Formula & Symmetry & Case & Theory & Remark & Density of states N(E) averaged over approximately EF ± 0.4 eV [states/eV per atom] \\
\hline
TiAl3-type Pd3In & I4/mmm & - & AM05 & doubtful: the average over energy may be far from the value at the Fermi level itself, and can even change the other way & 0.599 \\
Nb₂CN & P3m1, No. 156 & W substituting for Nb (site 3 of 4), 25% W-doped & HSE06 & - & 0.303 \\